Calculated properties

Crystal & System & Method & Result \\
\hline
F/CoSi$_2$(110) (Co–Si-terminated surface) & 1.2 F/nm², most stable site & rev-vdW-DF2 & Δz of F from the topmost clean-surface atoms (positive outward) 1.54 angstrom; nearest F–Si separation 1.66 angstrom; Bader charge of the fluorine atom -0.86 e \\
interstitial fluorine just below the niobium (110) surface & F areal density 1.6 nm⁻², energetically preferred site between 2.15 and 4.3 Å deep & rev-vdW-DF2 & Δz of F from the topmost clean-surface atoms (positive outward) -3.38 angstrom; nearest F–Nb separation 2.09 angstrom; Bader charge of the fluorine atom -0.87 e \\